First-principles data

According to HSEsol, a neutral O monovacancy (VO) (site 3 of 3) in orthorhombic Sr4BaO5 (Immm) (30 atoms per supercell) has a theoretical widest gap near the Fermi level of 2.934 eV, a theoretical gap between filled and empty levels of 0.435 eV, a net spin moment of the cell of 0.014 μB and a largest spin moment on one atom of 0.000 μB.
According to DFT (PBE), Sc substituting for Y (ScY) (site 1 of 2) in orthorhombic ZrHfY4O10 (Amm2) (1 of 8 replaced) has a substitution energy of 0.32 eV.
At the DFT (PBE) level, a (111)-oriented surface of fcc Pd (slab thickness = 6.7 Å) shows a surface energy of 1.40 J/m². When Pd (fcc, Fm-3m) is measured, the mean surface energy is 2.1 J/m².
At the HSEsol level, a (11-20)-oriented surface of rhombohedral KO3Br (R3m) (slab thickness = 14.8 Å) shows a theoretical band gap of 5.33 eV.
According to HSE06@PBE, the (11-20) surface of wurtzite GaAs (P63mc) (6.1 Å film) has an ionization potential of 5.69 eV. Experiment gives GaAs (F-43m) an ionisation energy of 5.47 eV (vacuum-cleaved surface).
At the PET-MAD-S 1.6 (machine-learned potential) level, CuAu-ordered Ga2AsP (P-4m2) shows a shear modulus (Hill average) of 44.55 GPa, a Young's modulus (Hill average) of 110.1 GPa, an energy of mixing from GaP and GaAs in the F-43m structure of 10.02 meV/atom, a Poisson's ratio (Hill average) of 0.235, a longitudinal speed of sound in a polycrystal of 5.213 km/s and a transverse speed of sound in a polycrystal of 3.067 km/s.
According to LAK, Si substituting for Al (SiAl) in tetragonal AlCrMo (I4mm) (with 20% silicon) has a density of states within about 0.4 eV of the Fermi level of 0.670 states/eV per atom.
According to DFT (PBE), a neutral Ru monovacancy (VRu) in hexagonal RuMo (P-6m2) (36 atoms per supercell) has a mean outward shift of the defect site's first shell of neighbours of -0.006 Å and a largest shift of a host atom of 0.052 Å.
According to DFT (PBEsol), a (110)-oriented surface of cubic AlRu2Mo (Fm-3m) (slab thickness = 6.4 Å) has a density of states within about 0.2 eV of the Fermi level of 0.702 states/eV per atom.
According to PET-OMat-S (machine-learned potential), monoclinic Lu2RbCsSe4 (C2/m) has a volume of 30.9 Å³ per atom.
According to DFT (PBEsol), a sheet of Zr3Cl4F2 has a highest zone-centre vibration of the computed cell of 412.1 cm⁻¹.
According to DFT (PBE), a (100)-oriented surface of tetragonal Al2NiTa (I-4m2) (slab thickness = 5.7 Å) has a mean distance to the nearest neighbour of 2.613 Å, a distance between the film's outermost nuclei of 4.010 Å and a shortest distance between two atoms of 2.558 Å.
According to DFT-LDA, a (11-20)-oriented surface of hexagonal ScH2Cl (P6/mmm) (slab thickness = 7.1 Å) has a theoretical smallest direct gap of 0.686 eV.
According to DFT-LDA, trigonal GeSi2C2Sn (P3m1) has a density of states within about 0.4 eV of the Fermi level of 0.134 states/eV per atom.
According to r2SCAN meta-GGA, Ta substituting for V in NbVN2 (Pmm2) (1 in 8) has a substitution energy of -0.21 eV.
According to SevenNet-0 (machine-learned potential), a (0001)-oriented surface of trigonal Mo2Nb (P-3m1) (slab thickness = 14.0 Å) has a surface energy of 3.12 J/m².
According to RPBE, tetragonal GaMoAs (I4mm) has a density of states within about 0.2 eV of the Fermi level of 0.217 states/eV per atom and a mean Fermi velocity of 3.580 10⁵ m/s.
According to MACE-MPA-0 (machine-learned potential), a (100)-oriented surface of tetragonal CuCoV (I4mm) (slab thickness = 6.0 Å) has a surface energy of 2.20 J/m².
According to optB86b-vdW, the (11-20) surface of TlAlPAs (P3m1) (4.1 Å film) (remark: doubtful: it includes the strain energy of another functional's geometry) has a surface energy of 0.51 J/m².
According to DFT-LDA, Al2InNP2 (Pm) (remark: doubtful: it includes the strain energy of another functional's geometry) has an energy of mixing from In3NP2 and Al3NP2 in the Pm structure of 23.23 meV/atom.
According to SevenNet-0+D3(BJ) (machine-learned potential), a neutral Ga vacancy (next to 4 P) in AlInGa2P3As (Pm) (32-atom cell, from the pure elements) has a formation energy of 2.76 eV.
According to MS2, a (0001)-oriented surface of dhcp Cu (slab thickness = 14.7 Å) has a density of states within about 0.2 eV of the Fermi level of 0.340 states/eV per atom.
At the DFT (PBEsol) level, the (101) surface of In (I4/mmm) (12.9 Å film) (remark: doubtful) shows a mean distance to the nearest neighbour of 3.163 Å.
According to DFT (PBEsol), a neutral Cu interstitial (Cu_i) in trigonal Zn3HgCd2Te6 (P3m1) (36 atoms per supercell) has a largest shift of a host atom of 0.172 Å.
At the DFT (PBEsol) level, the (11-20) surface of Ni2Ge (P63/mmc) (4.0 Å film) shows a mean distance to the nearest neighbour of 2.416 Å, a distance between the film's outermost nuclei of 2.235 Å and a shortest distance between two atoms of 2.390 Å.
At the vdW-DF-cx level, a sheet of MoTe4Br (P-1) (1 layer) shows an electron affinity of 4.21 eV.
According to DFT (PBEsol), the (110) surface of HfZrNbN3 (I4mm) (8.9 Å film) has a surface energy of 1.56 J/m².
According to r2SCAN+rVV10, a (010)-oriented surface of orthorhombic Nb2CN (Pmmn) (slab thickness = 4.4 Å) (remark: doubtful) has a density of states within about 0.2 eV of the Fermi level of 0.652 states/eV per atom.
At the DFT-LDA level, a neutral Li monovacancy (VLi) in α-GaLiO2 (28 atoms per supercell, pure elements as reference) shows a formation energy of 5.22 eV.
At the DFT (PBEsol) level, a neutral Al monovacancy (v_Al) in hexagonal VAlC2 (P6_3mc) (32 atoms per supercell, pure elements as reference) shows a formation energy of 6.72 eV.
According to r2SCAN+D4, a (110)-oriented surface of tetragonal ZnCu4 (I4/m) (slab thickness = 12.3 Å) has a work function of 4.28 eV.
According to DFT-LDA, a neutral O monovacancy (VO) (next to 1 Mg and 2 Mo) in majindeite (Mo3Mg2O8) (26 atoms per supercell, pure elements as reference) (remark: doubtful: it includes the strain energy of another functional's geometry) has a formation energy of 5.54 eV.